At the DFT (r2SCAN) level, monoclinic MnCu6Ga2 (C2/m) shows a logarithmic volume derivative of the magnetic moment of 0.37 and a bulk modulus of 116 GPa.
According to DFT (r2SCAN), tetragonal Ni4Cu4Ga (I4/mmm) has a logarithmic volume derivative of the magnetic moment of 7.14 and a bulk modulus of 182 GPa.
According to DFT (r2SCAN), cubic NbFeNiAl (F-43m) has a logarithmic volume derivative of the magnetic moment of 0.74 and a bulk modulus of 190 GPa.
At the DFT (r2SCAN) level, orthorhombic YbNiC2 (Amm2) shows a logarithmic volume derivative of the magnetic moment of -0.91 and a bulk modulus of 130 GPa.
According to DFT (r2SCAN), Ti2Cr4Si5 (Ibam) has a logarithmic volume derivative of the magnetic moment of 6.95 and a bulk modulus of 160 GPa.
According to r2SCAN+U, trigonal Sr3NiIr2O9 (P-3m1) has a logarithmic volume derivative of the magnetic moment of 0.02 and a bulk modulus of 167 GPa.
According to r2SCAN+U, SrCo3Pd4O12 (Im-3) has a logarithmic volume derivative of the magnetic moment of 0.53 and a bulk modulus of 204 GPa.
At the DFT (r2SCAN) level, MnRh5Ir2 (I4/mmm) shows a logarithmic volume derivative of the magnetic moment of 0.88 and a bulk modulus of 261 GPa.
At the r2SCAN+U level, monoclinic In2Cr3O8 (C2/m) shows a logarithmic volume derivative of the magnetic moment of 0.36 and a bulk modulus of 185 GPa.
According to DFT (r2SCAN), La4InGa (C2/m) has a logarithmic volume derivative of the magnetic moment of 1.39 and a bulk modulus of 35.5 GPa.
According to r2SCAN+U, SrY3Fe4O12 (Pm) has a logarithmic volume derivative of the magnetic moment of 0.14 and a bulk modulus of 182 GPa.
According to DFT (r2SCAN), Sc2Rh2O7 (Fd-3m) has a logarithmic volume derivative of the magnetic moment of 0.03 and a bulk modulus of 222 GPa.